Simulation summary

HSE06 predicts that MgIn2Se4 (I422, #97) (at 4 GPa) has an optical absorption threshold at 10 per micron of 2.678 eV, a reflectivity at 589 nm of 27.84 %, a refractive index n (λ = 589 nm) of 3.224, an Im(ñ) at 589 nm of 0.172, a refractive index n (λ = 193 nm) of 2.117 and an Im(ñ) at 193 nm of 2.116. r²SCAN predicts that ε-FeSi (-4.5% biaxial (110) strain at constant perpendicular cell length) has an optical absorption threshold at 10 per micron of 0.832 eV, a reflectivity at 589 nm of 47.73 %, a refractive index n (λ = 589 nm) of 4.481, an Im(ñ) at 589 nm of 2.062, a refractive index n (λ = 193 nm) of 2.906 and an Im(ñ) at 193 nm of 2.058. SOGGA predicts that BeCu2GeS4 (I-4, #82) has an optical absorption threshold at 10 per micron of 1.777 eV, a reflectivity at 589 nm of 32.70 %, a refractive index n (λ = 589 nm) of 3.173, an Im(ñ) at 589 nm of 1.201, a refractive index n (λ = 193 nm) of 2.505 and an Im(ñ) at 193 nm of 1.705. HSE06 gives chalcopyrite MgSiAs2 (I-42d) (-4.5% biaxial strain in the (100) plane) an optical absorption threshold at 10 per micron of 2.946 eV, a reflectivity at 589 nm of 27.16 %, a refractive index n (λ = 589 nm) of 3.177, an Im(ñ) at 589 nm of 0.001, a refractive index n (λ = 193 nm) of 1.919 and an Im(ñ) at 193 nm of 2.565. r²SCAN gives CuAu-type CuInS2 an optical absorption threshold at 10 per micron of 1.936 eV, a reflectivity at 589 nm of 26.21 %, a refractive index n (λ = 589 nm) of 2.931, an Im(ñ) at 589 nm of 0.661, a refractive index n (λ = 193 nm) of 2.113 and an Im(ñ) at 193 nm of 2.012. Experiment gives CuInS2 (chalcopyrite, I-42d) a refractive index of 2.6. DD-RSH-CAM gives layered hexagonal MgMoN2 an optical absorption threshold at 10 per micron of 2.898 eV, a reflectivity at 589 nm of 31.13 %, a refractive index n (λ = 589 nm) of 3.524, an Im(ñ) at 589 nm of 0.000, a refractive index n (λ = 193 nm) of 3.097 and an Im(ñ) at 193 nm of 1.859. HSE06 predicts that YLuCd2P2O2 (P2/m, #10) (in the unit cell of YLuZn2P2O2) has an optical absorption threshold at 10 per micron of 3.403 eV, a reflectivity at 589 nm of 25.57 %, a refractive index n (λ = 589 nm) of 3.045, an Im(ñ) at 589 nm of 0.021, a refractive index n (λ = 193 nm) of 1.745 and an Im(ñ) at 193 nm of 2.667. r²SCAN predicts that GaAlSbAs (Pmm2, #25) has an optical absorption threshold at 10 per micron of 1.981 eV, a reflectivity at 589 nm of 37.17 %, a refractive index n (λ = 589 nm) of 4.023, an Im(ñ) at 589 nm of 0.618, a refractive index n (λ = 193 nm) of 1.058 and an Im(ñ) at 193 nm of 2.533. SOGGA11-X predicts that InPbGaF6 (P312, #149) (in the unit cell of InCdGaF6) has an optical absorption threshold at 10 per micron of 5.657 eV, a reflectivity at 589 nm of 5.996 %, a refractive index n (λ = 589 nm) of 1.649, an Im(ñ) at 589 nm of 0.000, a refractive index n (λ = 193 nm) of 1.783 and an Im(ñ) at 193 nm of 0.709. HSE06 predicts that ScAl6GaN8 (P3m1, #156) has an optical absorption threshold at 10 per micron of 5.050 eV, a reflectivity at 589 nm of 12.88 %, a refractive index n (λ = 589 nm) of 2.119, an Im(ñ) at 589 nm of 0.000, a refractive index n (λ = 193 nm) of 2.643 and an Im(ñ) at 193 nm of 0.478. revTPSS gives Ag3HfF7 (R3m) an optical absorption threshold at 10 per micron of 2.897 eV, a reflectivity at 589 nm of 10.75 %, a refractive index n (λ = 589 nm) of 1.960, an Im(ñ) at 589 nm of 0.152, a refractive index n (λ = 193 nm) of 1.808 and an Im(ñ) at 193 nm of 0.452. HSE12 predicts that PbMgZn2Te4 (P3m1, #156) has an optical absorption threshold at 10 per micron of 2.380 eV, a reflectivity at 589 nm of 26.59 %, a refractive index n (λ = 589 nm) of 3.129, an Im(ñ) at 589 nm of 0.007, a refractive index n (λ = 193 nm) of 1.754 and an Im(ñ) at 193 nm of 2.103. GW (G0W0@PBEsol) gives Sr2OTe (P4/nmm, #129) (at 6 GPa) an optical absorption threshold at 10 per micron of 4.074 eV, a reflectivity at 589 nm of 15.09 %, a refractive index n (λ = 589 nm) of 2.270, an Im(ñ) at 589 nm of 0.000, a refractive index n (λ = 193 nm) of 2.381 and an Im(ñ) at 193 nm of 1.291. r²SCAN predicts that Rb2LaYO4 (P2/m, #10) (in the unit cell of K2LaYO4) has an optical absorption threshold at 10 per micron of 4.945 eV, a reflectivity at 589 nm of 10.47 %, a refractive index n (λ = 589 nm) of 1.957, an Im(ñ) at 589 nm of 0.000, a refractive index n (λ = 193 nm) of 2.294 and an Im(ñ) at 193 nm of 0.582. HSE06 gives ZnSiO3 (Pnma, #62) (in the unit cell of ZnGeO3) an optical absorption threshold at 10 per micron of 5.890 eV, a reflectivity at 589 nm of 9.715 %, a refractive index n (λ = 589 nm) of 1.906, an Im(ñ) at 589 nm of 0.000, a refractive index n (λ = 193 nm) of 2.218 and an Im(ñ) at 193 nm of 0.220. When unstrained ZnSiO3 (amorphous) is measured, the refractive index is 1.65 (at 589 nm). Hartree-Fock predicts that CaAsO3 (R-3, #148) has an optical absorption threshold at 10 per micron of 10.13 eV, a reflectivity at 589 nm of 8.123 %, a refractive index n (λ = 589 nm) of 1.797, an Im(ñ) at 589 nm of 0.000, a refractive index n (λ = 193 nm) of 1.922 and an Im(ñ) at 193 nm of 0.000.